Calculated properties

Sr32HfV7N32 in P1 by HSE06 -> calculated bandgap 0.71 eV
Nb3Ni in Fm-3m by r2SCAN+rVV10 -> calculated bandgap 0.00 eV
CaTiTeO6 in P312 by HSE06 -> calculated bandgap 4.39 eV
ordered MgSiAs0.5P1.5 in C2 by HSE06 -> calculated bandgap 1.93 eV
DyHI2 in P63/mmc, start: r²SCAN by GW (G₀W₀@r2SCAN) (remark: 4f levels left out) -> calculated bandgap 4.44 eV
Mg2ZnSeS2 in Cmc21 by DD-r2SCANH with spin-orbit coupling -> calculated bandgap 4.69 eV
HgCd3 in P63/mmc by r²SCAN -> calculated bandgap 0.00 eV
Ruddlesden–Popper Ba3Zr2O7 by HSE06 -> calculated bandgap 4.68 eV
Ag2HgSiTe3S in Cm by HSE06 -> calculated bandgap 1.12 eV
Ba24Pt3Ti20O69(CO3) in P3m1 by HSE06 -> calculated bandgap 3.60 eV
Tm6WO12 in R-3 by HSE06 (remark: 4f levels left out) -> calculated bandgap 4.44 eV
CoGa15Si8Te8 in C2 by HSE06 -> calculated bandgap 0.58 eV